{"formula": "Tm₄ZrN₅", "sg": "C2/m", "xc": "r²SCAN", "G [GPa]": 157, "Young modulus [GPa]": 376}